At the hybrid DFT (HSE06) level, cubic Ga2PtLi [Fm-3m] (remark: not checked against measurements) shows a total Fermi surface area, summed over both spins of 28.1 Å⁻², a vF (Fermi-surface average) of 13.2 ×10⁵ m/s and a density of states at the Fermi level of 0.202 states/(eV atom).
According to DFT (r2SCAN), an In atom (bonded to 5 O; to 4 O without the defect; 3.14 Å from the defect) at interstitial H (charge -1; as a hydroxyl; nearest metals In at 2.5 Å, Ga at 2.5 Å, Ga at 2.6 Å, Zn at 2.6 Å and In at 3.1 Å) in amorphous InGaZnO4 of low density (5.53 g/cm³) (remark: not checked against measurements; a learned potential made the glass; metals trap two of the electrons, and in HSE06 such forms are almost never as stable as charge +1; includes a lasting rearrangement of the glass; without the cell's charged background, about 0.2 eV higher per unit of positive charge; with the core hole its sign may differ) has an initial-state ΔBE(In 1s) vs. the In mean in the defect-free film of 0.16 eV and a ΔEB(In 1s, initial state) with respect to the same site in the defect-free cell of -0.20 eV.
At the PBE0-D3(BJ)//ωB97X-D3(BJ) level, the gas-phase reaction HCl + Si(OSiH3)3 → H + SiCl(OSiH3)3 (second reactant: a molecular model of an E′ centre, which is a threefold Si with an unpaired electron; surface modeled: silica) (remark: not checked against measurements) shows an activation enthalpy ΔH‡ at 298 K for the doublet pathway from isolated reactants of 21.5 kJ mol⁻¹.
At the rev-vdW-DF2//r²SCAN+rVV10 level, the reaction BCl* → B* + Cl* (decomposition of an adsorbed fragment; the group's Cl moves to a surface Si atom that is bonded to its site) bridging neighbouring atoms of two dimers in one row (Si and Si) on otherwise adsorbate-free Si(001)-(2×1) (surface cell area 2.36 nm²) (remark: not checked against measurements; a state with two lone dangling bonds may have a lower, spin-polarized form; the surface rearranged as it relaxed) shows a reaction energy (ΔE_rxn) of 0.02 eV.
At the optB88-vdW//rev-vdW-DF2 level, the Ru(CH3C(CH2)CHC(CH2)CH2) fragment adsorbed on the (10-15) surface of ruthenium (remark: the same calculation in rev-vdW-DF2 missed its lab check) shows a ΔEf (vs. Ru(s), CH4(g), H2(g)) of 4.31 eV.
At the DFT (LDA) level, polar Pca2₁ ZrO2 containing Sc on 12.5% of cation sites together with compensating O-site vacancies on 3.12% of O sites (σ = 0, Zr28Sc4O62 SQS (one configuration), monodomain, direction 1 = longest axis, direction 3 = +P defined from the fluorite structure) (remark: not checked against measurements; the polar phase is strongly distorted; functionals disagree widely) shows a piezoelectric stress constant e33 of 0.48 C/m2.
At the RPBE on rescaled r²SCAN geometries level, an unsupported 1.21-nm-thick nanosheet with (110) faces, made of cubic AlNi [Pm-3m] (thickness: 6 atomic layers, adsorbate: F (ordered, top side only), coverage: 8.6 atoms/nm²) (remark: not checked against measurements) shows an E_ads per F atom (vs. ½ F2, negative = exothermic, ZPE excluded) of -3.44 eV.
According to DFT (r2SCAN), an O atom (bonded to 3 In; to 2 In and 1 Ga without the defect; 2.79 Å from the defect) at an O vacancy holding one H (charge -1; as H on metal; the missing O was bonded to 3 In and 1 Zn; nearest metals In at 1.7 Å, Zn at 2.1 Å, In at 2.5 Å, In at 2.6 Å and In at 3.4 Å) in amorphous In-Ga-Zn oxide (In:Ga:Zn = 5:1:3) (remark: not checked against measurements; a learned potential made the glass; it may ionize in a larger cell; metals trap two of the electrons, and in HSE06 such forms are almost never as stable as charge +1; without the cell's charged background, about 0.2 eV higher per unit of positive charge; with the core hole its sign may differ) has an initial-state ΔBE(O 1s) vs. the O mean in the defect-free film of -0.41 eV and a ΔEB(O 1s, initial state) with respect to the same site in the defect-free cell of -0.25 eV.
According to r²SCAN+rVV10//rev-vdW-DF2, the reaction Ta((CH3)3CN)(N(CH3)2)3* + H* → Ta((CH3)3CN)(N(CH3)2)2* + HN(CH3)2* on Si-terminated TaSi2(10-12) (remark: the same calculation in rev-vdW-DF2 missed its lab check; the saddle is only one stage's, and another may be higher; DFT didn't follow the whole path) has a reaction barrier referenced to the separately adsorbed reactants of 1.51 eV.
According to RPBE//rev-vdW-DF2, N(CH3)2* → CH3NCH2* + H* on the Sc/Si-terminated ScSi(010) surface (lattice constants c < a < b) (remark: not checked against measurements; the program warned about an electronic state) has a ΔE_rxn (species adsorbed separately) of 0.30 eV.
According to r²SCAN+rVV10//rev-vdW-DF2, the reaction Mo(HF)(NH)F* → Mo(NH)F* + HF* on Mo/N-terminated β-Mo2N(001) (remark: the same calculation in rev-vdW-DF2 missed its lab check) has an energy barrier for the surface reaction from the adsorbed initial state of 0.39 eV.
At the PBEsol on rescaled r²SCAN geometries level, an isolated [100] nanowire with a diameter of 0.87 nm, made of cubic Au [Fm-3m] (14 atoms/cell, 300 K, I ∥ wire axis) (remark: not checked against measurements; partly reconstructed from the ideal cut) shows a ballistic electrical conductance for a chemical potential shift of -0.2 eV of 7.00 G₀, a ballistic electrical conductance for a chemical potential shift of -0.1 eV of 7.88 G₀, a ballistic electrical conductance for a chemical potential shift of +0.1 eV of 7.39 G₀ and a ballistic electrical conductance for a chemical potential shift of +0.2 eV of 3.35 G₀.
According to transition-state theory on optB88-vdW//r²SCAN+rVV10, the reaction [C4H12NSi]* + Ru(dmbd)(CO)3 → [C4H12NSi]Ru(dmbd)(CO)2* + CO (Ru(dmbd)(CO)3 = tricarbonyl(2,3-dimethylbutadiene)ruthenium) at a full inhibitor layer of bis(dimethylamino)dimethylsilane (bound by SiMe2(NMe2)2 + H* → SiC4H12N* + C2H7N; 0.7 per nm²) on methyl-functionalized amorphous SiO2 (model of SiOCH) with 2.8 Si-CH3/nm² and 1.4 OH/nm² (surface cell area 1.45 nm², p = 10 Pa) (remark: not checked against measurements; an unconfirmed saddle; one patch of a glass that a learned potential made; the slab may have a lower form; with estimated vibrations) has a log10 of the site-normalized net reaction rate in s⁻¹ at 150 °C, with competing channels neglected of -14.5, a log10 of the site-normalized net reaction rate in s⁻¹ at 250 °C, with competing channels neglected of -12.2 and a log10 of the site-normalized net reaction rate in s⁻¹ at 350 °C, with competing channels neglected of -10.7.
According to LDA on r²SCAN+rVV10 geometries, a wurtzite-phase AlN(0001) film with top and bottom MoSi2(110) electrodes shorted together (8 cation planes thick, tetragonal MoSi2 strained to fit the film, abrupt single-domain model) (remark: not checked against measurements; an electrode reconstructed) has an Ez in the film (+z along the out-of-plane polarization) of -0.4 MV/cm.
At the RPBE level, N_i diffusion in fcc Ir (path: the lowest for long-range travel) (remark: the same calculation in PBEsol missed its lab check) shows a ΔVm (> 0 if the migration barrier rises under compression) of 0.7 Å^3, a strain derivative of the migration barrier for biaxial strain in the (111) plane (tensile positive), minimum over orientations of -140 meV/%, a highest slope of migration energy vs. tensile biaxial strain in the (111) plane among hop orientations of 20 meV/% and a dE_m/dε (uniaxial stress ∥ [100], tensile ε > 0) of -6 meV/%.
At the HISS level, a Ga vacancy near the interface of Al2O3 on GaN(0001) (3.4 Å deep in GaN from interface 1, the Ga-polar (0001) face of GaN in contact with Al2O3, 4-fold N coordinated) (remark: one site in one model; a metastable level in HSE06; not converged with the cell's size; the same calculation in HSE06 missed its lab check) shows an ε(-2/-3) − E_VBM, GaN of 2.06 eV.
According to DFT (LDA), ML SnSe (structure type: SnS) (-1% in-plane biaxial strain, relaxed starting from a polar phase) (remark: not checked against measurements; it has no polar well) has a valence band edge referenced to the upper vacuum level of -4.167 eV and an E_CBM w.r.t. the vacuum above the top surface of -3.615 eV.
According to hybrid DFT (HSE06), P on N's site in β-Si3N4 [P63/m] (charge +1, spin 1/2, on the N site with 3 Si at a mean 1.73 Å, about C3h symmetry, nucleus: Si with 4 N at 1.72 to 1.74 Å, 3.97 Å from the atom with the most spin, mean of 6 alike) (remark: this charge is never the stable one; the isotropic part lacks core polarization) has an isotropic ²⁹Si hyperfine parameter A_iso of -0.45 MHz and an anisotropic part b of the silicon-29 hyperfine interaction (where A∥ = a + 2b) of -0.21 MHz.
According to HSE06 on r²SCAN geometries, an O atom (bonded to 1 Ga and 3 Zn; 3.40 Å from the defect) at an O vacancy (charge 0; the missing O was bonded to 2 In and 2 Zn; nearest metals Zn at 1.7 Å, In at 2.2 Å, In at 2.6 Å, Zn at 3.0 Å and Ga at 3.1 Å) in amorphous phase of In-Ga-Zn-O with 1:1:2 cation stoichiometry (remark: such values missed their lab check; a learned potential made the glass) has a C_Q (e²qQ/h) of ¹⁷O of 3.80 MHz.
At the TASK on r²SCAN geometries level, Si3Ge (P-4m2) with a substitutional Sb concentration of 7.5×10²⁰/cm³ (2.08% of Si lattice sites) (ordered alloy, periodic array of neutral dopants, site beside 2 Si and 2 Ge, at the undoped r2SCAN lattice, site symmetry mm2, no spin-orbit coupling) (remark: not checked against measurements; another form is close in energy, and other methods may prefer it; the sampled k-points may miss some valleys) shows a Fermi level position with respect to the conduction band edge (EF − Ec) of 0.455 eV.
At the rev-vdW-DF2 level, HCl on p(2×1)-O/Mo(110), 0.5 ML O in threefold hollows (coverage 0.89 × 10¹⁴ cm⁻², molecular state) (remark: not checked against measurements; at best metastable, as a reacted form is lower in r2SCAN+rVV10) shows an electronic adsorption energy ΔE_ads, exothermic negative of -0.35 eV.
According to HSE06 on r²SCAN+rVV10 geometries, Ruddlesden-Popper Sr4Ti3O10 with 2 La for Sr and 2 Al for Ti in 2 formula units (lowest arrangement found, stress-free, space group C2) (remark: not checked against measurements) has a calculated energy band gap of 3.48 eV.
At the DFT (r2SCAN) level, the I2 stacking fault on (0001) in a random hcp Ru0.5Re0.5 alloy (without segregation) (remark: rough) shows an expansion normal to the fault plane of 0.06 Å.
According to hybrid DFT (HSE06), Hf on W's site in free-standing monolayer 2H-WSe2 (remark: such values missed their lab check) has a (1−/2−) charge transition level above the VBM of 1.58 eV, a (1−/2−) charge transition level below the CBM of 0.50 eV and an ε(-1/-2) vs. vacuum of -3.90 eV.
At the r²SCAN+rVV10 level, polar Pca2₁ HfO2 containing Cr on 12.5% of cation sites together with compensating O-site vacancies on 3.12% of O sites (cell and ions relaxed to zero stress, single Hf28Cr4O62 SQS cell) (remark: not checked against measurements) shows a calculated energy band gap (counting any defect levels) of 2.07 eV.
According to r²SCAN+rVV10, a free-standing (001) film of 3 cation layers cut from polar orthorhombic (Pca21) HfO2 (polar axis c, 1×2 cell, with 1 × (O²⁻ added on the positive face and O²⁻ taken off on the negative face) per 52 Å² cell) (remark: not checked against measurements; it may have no barrier to the lower form; only metastable) has a polar displacement in the middle of the film as a fraction of the bulk value, along the bulk displacement direction of 112 %, a magnitude of the in-plane relative cation–anion displacement in the middle of the slab of 0.115 Å and a mid-slab polar offset of cations from anions in the direction of the positive surface of 0.321 Å.
At the PBE0-D3(BJ)//ωB97X-D3(BJ) level, ion-pair production in the gas phase (e + TiF4(AsH3) → AsH3⁺ + TiF4⁻ + e) (remark: not checked against measurements) shows a minimum energy thermochemically required for the reaction at 0 K of 8.26 eV.
At the DFT (r2SCAN) level, π-Al9FeMg3Si5 (cell and coordinates from the r²SCAN meta-GGA) shows a ballistic conductance per unit area across the (0001) plane of 0.242 ×10¹⁵ S/m², a ballistic conductance per unit area across the (10-10) plane of 0.248 ×10¹⁵ S/m², a ballistic conductance per unit area across the (11-20) plane of 0.252 ×10¹⁵ S/m² and a ballistic conductance per unit area across the (10-11) plane of 0.251 ×10¹⁵ S/m².
According to optB88-vdW//rev-vdW-DF2, AlH2(N(CH3)2)* → AlH2* + N(CH3)2* on the Al-terminated Al3Ta(110) surface (remark: this method puts whole depositions too far uphill) has a ΔE_rxn (species adsorbed separately) of 0.59 eV.
At the DFT (r2SCAN) level, interstitial F next to interstitial H in zinc-blende SiGe [F-43m] (an ordered alloy, charge 0, C3v symmetry) shows a H-Ge bond distance at the defect in the 64-site cell with one k-point of 1.575 Å, a F-Si bond distance at the defect in the 64-site cell with one k-point of 1.701 Å and a net μ_spin of 0 μB.
At the rev-vdW-DF2 level, O_ad on the (100) face of Pd (lowest-energy site at a coverage of 1.6 O/nm²) shows a vertical position of O above the clean surface's outermost atoms of 0.91 Å, a distance between O and the closest Pd atom of 2.14 Å and a partial charge on O from Bader analysis of -0.72 e.
According to PBE0-D3(BJ)//ωB97X-D3(BJ), the gas-phase dissociation Ga(CH2Ph)Cl2 → GaCl2 + CH2Ph (remark: not checked against measurements) has a ΔE_diss(0 K) of 2.55 eV.